DFT-PBEsol gives the ordered Si0.5Sn0.5(001) surface (Fmmm) (16.4 Å slab, dangling bonds saturated with H) a calculated band gap of 0.00 eV.
DFT-HSE06 predicts that AgCuAl4 (P3m1) has a calculated band gap of 0.00 eV.